Simulation summary

TaSiC2 (P63mc) was studied in BEEF-vdW, where its density of states within about 0.2 eV of the Fermi level equals 0.379 states/eV per atom.

SnAg5 (P-62m) ((0001)-plane biaxial strain: +2%, cell clamped out of plane) was studied in HSE, where its density of states within about 0.2 eV of the Fermi level equals 0.290 states/eV per atom and its mean in-plane stress, positive in tension equals 3.356 GPa.